Relaxed structures from a DFT study of the step O-HfBr3* + H → O-HfBr2* + HBr (earlier: HfBr4 binds at O-H and loses Br as HBr) on α-cristobalite SiO2(101) with 4.9 single silanols per nm²

They can include metastable forms, forms that only their symmetry keeps from distorting, and reference structures, such as a clean host or a free molecule. Many lattices were held, and may come from another functional. Learned potentials proposed many of the starting structures, and made any amorphous part.

A slab (2 Br, 15 H, 1 Hf, 64 O and 32 Si atoms, net moment 1 μB), relaxed in r2SCAN+rVV10 with the first 40 atoms held:
114
Lattice="12.8567 0 0 -2.0524 12.6918 0 0 0 21" pbc="T T F"
H 7.08 2.814 4.75
H 3.353 5.987 4.75
H -0.375 9.16 4.75
H 8.755 12.333 4.75
H 1.73 0.184 5.224
H 10.859 3.357 5.224
H 7.132 6.53 5.224
H 3.405 9.703 5.224
O 5.86 1.102 6.082
Si 6.589 2.542 6.105
O 2.133 4.275 6.082
Si 2.862 5.715 6.105
O 11.262 7.448 6.082
Si -0.866 8.888 6.105
O 7.535 10.621 6.082
Si 8.264 12.061 6.105
O 9.266 0.518 6.524
O 5.539 3.691 6.524
O 1.812 6.864 6.524
O 10.942 10.037 6.524
Si 2.254 0.294 6.593
O 0 2.816 6.648
Si 11.383 3.467 6.593
O 9.129 5.989 6.648
Si 7.656 6.64 6.593
O 5.402 9.162 6.648
Si 3.929 9.813 6.593
O 1.675 12.335 6.648
O 2.383 1.84 7.04
O 11.512 5.013 7.04
O 7.785 8.186 7.04
O 4.058 11.358 7.04
Si 5.232 0.017 7.095
Si 1.505 3.19 7.095
Si 10.634 6.363 7.095
Si 6.907 9.536 7.095
O 7.806 2.577 7.164
O 4.078 5.75 7.164
O 0.351 8.923 7.164
O 9.48 12.096 7.164
Si 9.107 1.72 7.607
O 10.409 2.673 7.618
Si 5.379 4.896 7.606
O 6.682 5.85 7.616
Si 1.644 8.061 7.596
O 2.952 9.015 7.618
Si 10.783 11.237 7.606
O -0.774 12.197 7.614
O 5.227 0.646 8.588
O 1.529 3.835 8.57
O 10.654 7.011 8.57
O 6.96 10.161 8.58
O 8.913 1.158 9.115
O 5.191 4.366 9.123
O 1.395 7.443 9.064
O 10.615 10.659 9.103
Si 4.558 0.412 10.038
O 0.074 2.157 9.974
Si 0.851 3.578 10.006
O 9.225 5.33 9.987
Si 9.994 6.758 10.016
O 5.46 8.519 9.983
Si 6.302 9.903 10.022
O 1.714 11.694 10.029
O -0.179 4.777 10.338
O 5.283 11.124 10.331
O 3.586 1.638 10.422
O 8.967 7.955 10.359
Si 9.404 1.363 10.649
Si 1.907 7.645 10.583
Si 11.082 10.867 10.645
Si 5.665 4.573 10.661
O 3.383 7.004 10.743
O 10.874 0.752 10.885
O 7.136 3.96 10.89
O 2.058 9.212 10.923
O -0.314 10.237 10.917
O -1.65 12.438 11.007
Si 12.427 1.122 11.124
O 9.493 2.921 11.053
O 2.006 3.605 11.134
Si 8.686 4.318 11.141
O 5.767 6.133 11.098
O 11.162 6.782 11.134
Si 4.883 7.483 11.083
Si 1.245 10.594 11.137
O 5.749 0.389 11.15
O 7.426 9.9 11.176
Si 5.045 12.258 11.446
Si 3.343 2.794 11.544
Si -0.395 5.894 11.496
Si 8.777 9.064 11.537
O 8.356 0.55 11.595
O 4.614 3.79 11.602
O 0.894 6.873 11.58
O 10.006 10.114 11.577
O 4.98 8.317 12.491
O -0.209 1.817 12.58
O 8.893 5.031 12.591
O 1.624 11.162 12.594
O -0.751 5.172 12.909
H 4.967 10.489 12.864
O 4.69 11.424 12.86
H 0.666 1.714 12.98
O 3 2.174 12.999
H 9.792 5.01 12.952
H 8.59 7.393 13.007
O 8.617 8.356 12.977
H -0.376 4.3 13.077
H 4.863 7.843 13.319
H 3.742 1.947 13.587
Hf 2.768 11.736 14.049
Br 5.877 1.325 14.536
Br 1.619 11.035 16.112

A slab (2 Br, 15 H, 1 Hf, 64 O and 32 Si atoms, net moment 1 μB), relaxed in rev-vdW-DF2 with the first 40 atoms held:
114
Lattice="12.8567 0 0 -2.0524 12.6918 0 0 0 21" pbc="T T F"
H 7.08 2.814 4.75
H 3.353 5.987 4.75
H -0.375 9.16 4.75
H 8.755 12.333 4.75
H 1.73 0.184 5.224
H 10.859 3.357 5.224
H 7.132 6.53 5.224
H 3.405 9.703 5.224
O 5.86 1.102 6.082
Si 6.589 2.542 6.105
O 2.133 4.275 6.082
Si 2.862 5.715 6.105
O 11.262 7.448 6.082
Si -0.866 8.888 6.105
O 7.535 10.621 6.082
Si 8.264 12.061 6.105
O 9.266 0.518 6.524
O 5.539 3.691 6.524
O 1.812 6.864 6.524
O 10.942 10.037 6.524
Si 2.254 0.294 6.593
O 0 2.816 6.648
Si 11.383 3.467 6.593
O 9.129 5.989 6.648
Si 7.656 6.64 6.593
O 5.402 9.162 6.648
Si 3.929 9.813 6.593
O 1.675 12.335 6.648
O 2.383 1.84 7.04
O 11.512 5.013 7.04
O 7.785 8.186 7.04
O 4.058 11.358 7.04
Si 5.232 0.017 7.095
Si 1.505 3.19 7.095
Si 10.634 6.363 7.095
Si 6.907 9.536 7.095
O 7.806 2.577 7.164
O 4.078 5.75 7.164
O 0.351 8.923 7.164
O 9.48 12.096 7.164
Si 9.108 1.715 7.629
O 10.419 2.675 7.649
Si 5.38 4.892 7.628
O 6.692 5.85 7.648
Si 1.645 8.056 7.618
O 2.961 9.015 7.65
Si 10.783 11.233 7.627
O -0.764 12.197 7.646
O 5.23 0.656 8.6
O 1.533 3.845 8.581
O 10.658 7.021 8.581
O 6.966 10.171 8.592
O 8.903 1.143 9.145
O 1.382 7.423 9.092
O 10.59 10.644 9.131
O 5.179 4.35 9.153
O 0.083 2.138 9.994
Si 0.845 3.581 10.024
O 9.23 5.314 10.006
Si 9.989 6.763 10.035
O 5.463 8.502 9.999
Si 6.296 9.906 10.04
O 1.717 11.677 10.047
Si 4.552 0.415 10.059
O -0.212 4.775 10.349
O 5.249 11.125 10.34
O 3.554 1.639 10.438
O 8.937 7.957 10.373
Si 1.919 7.617 10.617
Si 9.419 1.339 10.687
Si 5.677 4.549 10.699
Si 11.09 10.84 10.678
O 3.398 6.947 10.764
O 10.891 0.694 10.91
O 7.151 3.903 10.915
O -0.304 10.169 10.918
O 2.107 9.193 10.961
O 9.545 2.905 11.101
O 5.812 6.117 11.148
Si 4.898 7.463 11.119
O -1.599 12.417 11.055
O 5.739 0.415 11.194
Si 12.447 1.098 11.163
O 1.998 3.638 11.171
Si 8.703 4.298 11.179
O 11.155 6.811 11.172
O 7.414 9.927 11.217
Si 1.254 10.568 11.166
Si -0.411 5.887 11.533
Si 5.032 12.25 11.485
Si 3.326 2.792 11.585
O 0.902 6.853 11.637
Si 8.76 9.056 11.579
O 10.011 10.098 11.638
O 8.363 0.535 11.652
O 4.623 3.774 11.664
O 4.976 8.317 12.533
O -0.202 1.81 12.629
O 8.898 5.026 12.64
O 1.602 11.145 12.642
O -0.795 5.147 12.947
H 4.932 10.444 12.892
O 4.665 11.396 12.902
H 0.687 1.716 13.029
O 2.955 2.159 13.044
H 9.809 5.003 13.001
H 8.582 7.354 13.04
O 8.574 8.329 13.022
H -0.428 4.256 13.101
H 4.886 7.836 13.373
H 3.697 1.895 13.634
Hf 2.746 11.691 14.116
Br 5.838 1.288 14.612
Br 1.615 10.938 16.176

A slab (2 Br, 15 H, 1 Hf, 64 O and 32 Si atoms, net moment 1 μB), relaxed in PBEsol with the first 40 atoms held:
114
Lattice="12.8567 0 0 -2.0524 12.6918 0 0 0 21" pbc="T T F"
H 7.08 2.814 4.75
H 3.353 5.987 4.75
H -0.375 9.16 4.75
H 8.755 12.333 4.75
H 1.73 0.184 5.224
H 10.859 3.357 5.224
H 7.132 6.53 5.224
H 3.405 9.703 5.224
O 5.86 1.102 6.082
Si 6.589 2.542 6.105
O 2.133 4.275 6.082
Si 2.862 5.715 6.105
O 11.262 7.448 6.082
Si -0.866 8.888 6.105
O 7.535 10.621 6.082
Si 8.264 12.061 6.105
O 9.266 0.518 6.524
O 5.539 3.691 6.524
O 1.812 6.864 6.524
O 10.942 10.037 6.524
Si 2.254 0.294 6.593
O 0 2.816 6.648
Si 11.383 3.467 6.593
O 9.129 5.989 6.648
Si 7.656 6.64 6.593
O 5.402 9.162 6.648
Si 3.929 9.813 6.593
O 1.675 12.335 6.648
O 2.383 1.84 7.04
O 11.512 5.013 7.04
O 7.785 8.186 7.04
O 4.058 11.358 7.04
Si 5.232 0.017 7.095
Si 1.505 3.19 7.095
Si 10.634 6.363 7.095
Si 6.907 9.536 7.095
O 7.806 2.577 7.164
O 4.078 5.75 7.164
O 0.351 8.923 7.164
O 9.48 12.096 7.164
Si 9.11 1.718 7.625
O 10.417 2.675 7.637
Si 5.382 4.896 7.625
O 6.691 5.851 7.634
Si 1.646 8.059 7.612
O 2.959 9.015 7.639
Si 10.784 11.236 7.622
O -0.765 12.196 7.634
O 5.223 0.633 8.605
O 1.538 3.833 8.581
O 10.663 7.013 8.578
O 6.963 10.154 8.595
O 8.92 1.167 9.149
O 1.385 7.438 9.089
O 10.598 10.676 9.134
O 5.201 4.39 9.163
O 0.078 2.136 9.987
Si 0.849 3.57 10.02
O 9.21 5.325 9.991
Si 9.985 6.759 10.024
O 5.429 8.52 10
Si 6.294 9.899 10.043
Si 4.556 0.411 10.068
O 1.698 11.692 10.084
O -0.203 4.767 10.333
O 8.951 7.964 10.35
O 5.276 11.135 10.344
O 3.584 1.652 10.438
Si 1.881 7.633 10.624
Si 9.397 1.375 10.699
Si 5.655 4.602 10.719
Si 11.059 10.871 10.689
O 3.361 6.988 10.801
O 10.871 0.766 10.966
O 7.129 3.992 10.986
O 2.043 9.204 10.978
O -0.337 10.219 10.956
O 9.486 2.936 11.116
Si 4.856 7.512 11.138
O -1.655 12.438 11.091
O 5.745 0.403 11.192
Si 12.433 1.14 11.185
O 1.994 3.622 11.167
Si 8.692 4.35 11.197
O 5.755 6.163 11.185
O 11.146 6.792 11.16
O 7.404 9.888 11.222
Si 1.222 10.588 11.196
Si -0.424 5.867 11.515
Si 5.038 12.249 11.489
Si 3.331 2.795 11.581
O 0.871 6.848 11.629
Si 8.761 9.038 11.569
O 9.983 10.108 11.627
O 8.351 0.552 11.652
O 4.602 3.803 11.658
O 4.938 8.403 12.527
O -0.171 1.883 12.625
O 8.965 5.096 12.631
O 1.585 11.141 12.674
H 4.902 10.415 12.844
O -0.825 5.107 12.912
H 9.903 5.07 12.931
O 4.674 11.382 12.895
H 0.743 1.815 12.98
O 2.956 2.163 13.034
H -0.503 4.188 13.017
H 8.64 7.31 12.991
O 8.602 8.287 12.996
H 4.772 7.958 13.375
H 3.696 1.848 13.609
Hf 2.779 11.63 14.11
Br 5.771 1.25 14.598
Br 1.781 10.789 16.184
